Calculated properties

Within HSE06, orthorhombic HfAlGe [Cmcm, No. 63] (+1.5% (001) biaxial strain) is found to have a calculated band gap Eg of 0.00 eV.

hexagonal ScLiO₂ [P6₃/mmc, No. 194] was studied in CAM-B3LYP, where its calculated band gap Eg equals 8.46 eV.

Within r²SCAN, tetragonal GeTa₂C₂Sn [I-4m2, No. 119] is found to have a calculated band gap Eg of 0.00 eV.

rhombohedral La₂BiSbO₆ [R3, No. 146] (lattice fixed to that of Y₂BiSbO₆) was studied in HSE06, where its calculated band gap Eg equals 4.11 eV.

W3Se4Te2 [P3m1] (at 3 GPa) was studied in HSE06+D3(BJ), where its calculated band gap Eg equals 1.21 eV.

Within r²SCAN, CsLaSn2O6 [P4/mmm] (-0.5% uniaxial strain along [001]) is found to have a calculated band gap Eg of 1.76 eV.

Ca4Zn2Al [R-3m] was studied in mBEEF, where its calculated band gap Eg equals 0.00 eV.

orthorhombic RuP₄ [C222₁, No. 20] was studied in HSE12, where its calculated band gap Eg equals 1.83 eV. In the lab, RuP4 (r, CdP4 type, P21/c) shows a band gap of 0.38 eV (powder, 300 to 500 K, thermal gap, twice the resistivity activation energy, resistivity vs temperature).

Within HSE06, monoclinic AlNi [C2/m, No. 12] is found to have a calculated band gap Eg of 0.00 eV. In the lab, AlNi (CsCl structure, Pm-3m) shows a band gap of 0 eV (metallic, no gap).

triclinic C₁₄H₁₄Cl₂CdN₂O [P-1, No. 2] was studied in DD-PBE0, where its calculated band gap Eg equals 4.05 eV.

Within r²SCAN, cubic Bi₂Ge₂O₇ [Fd-3m, No. 227] (lattice fixed to that of Bi₂Sn₂O₇) is found to have a calculated band gap Eg of 2.00 eV.

monoclinic C₆Br₆ [P2₁/c, No. 14] was studied in r2SCANh, where its calculated band gap Eg equals 3.53 eV.

Within HSE06, cubic HfPt₇ [Fm-3m, No. 225] is found to have a calculated band gap Eg of 0.00 eV.

ferroelectric orthorhombic HfO₂ (-0.75% strain applied along the [001] axis) was studied in vdW-DF-cx, where its calculated band gap Eg equals 4.29 eV. In experiments on unstrained HfO2 (phase not stated), the band gap is 5.68 eV.

tetragonal SrRuFeP₂ [I-4m2, No. 119] was studied in PBEsol+DMFT, where its calculated band gap Eg equals 0.00 eV.

Within DSH, tetragonal Zr₂N₂O [I4/mmm, No. 139] (+2% (100) biaxial strain) is found to have a calculated band gap Eg of 3.49 eV.

Within LDA, tetragonal LiTiZr₂O₆ [I4/m, No. 87] is found to have a calculated band gap Eg of 0.00 eV.

Within r²SCAN, monoclinic RbSc₅Te₄Se₄ [Cm, No. 8] (+3.6% (001) biaxial strain, out-of-plane dimension fixed) is found to have a calculated band gap Eg of 1.11 eV.

tetragonal K₅PdAgO₂ [P4/mmm, No. 123] was studied in M06-2X (remark: doubtful), where its calculated band gap Eg equals 2.99 eV.

HfPo [Fm-3m] was studied in r²SCAN, where its calculated band gap Eg equals 0.00 eV.

Within SCAN0, rhombohedral Hg₃CdSe₂Te₂ [R3m, No. 160] (lattice fixed to that of Hg₃ZnSe₂Te₂) is found to have a calculated band gap Eg of 0.57 eV.

Within GW (G0W0@r2SCAN), a sheet of WMoS3Se is found to have a calculated band gap Eg of 2.62 eV.

Within DD-RSH-CAM, BeCdGeO4 [I-4] is found to have a calculated band gap Eg of 5.92 eV.

Within HSE06@PBE, rhombohedral Hf₃Si₃N₈ [R3, No. 146] is found to have a calculated band gap Eg of 4.08 eV.

Pb3SnHf2O9 [P4/mmm] (at 1.5 GPa) was studied in r²SCAN, where its calculated band gap Eg equals 3.01 eV.

Within LC-ωPBE, triclinic C₅H₉NSe₃S [P1, No. 1] is found to have a calculated band gap Eg of 7.56 eV.

Within HSE06, AgPS [Pnma] (+3% shear strain between [010] and [100]) is found to have a calculated band gap Eg of 0.92 eV.

rhombohedral CsAuF₆ [R-3, No. 148] was studied in r2SCAN+rVV10+SOC, where its calculated band gap Eg equals 2.75 eV.

Within revPBE0, monoclinic C₄H₅ClN₂O₄ [P2₁/c, No. 14] (P = 6 GPa) is found to have a calculated band gap Eg of 5.63 eV.

tetragonal TiIr₄Ge₃ [I4/mmm, No. 139] was studied in HSE06, where its calculated band gap Eg equals 0.00 eV.

Within HSE06, orthorhombic Mg₂Si [Pnma, No. 62] (P = 12 GPa) is found to have a calculated band gap Eg of 0.00 eV. Experiment gives Mg2Si (cubic, Fm-3m) at ambient pressure a band gap of 0.77 eV.

Ag2ZnGa2S5 [Cm] (-1.5% biaxial strain in the (001) plane, other dimensions held) was studied in HSE06, where its calculated band gap Eg equals 1.80 eV.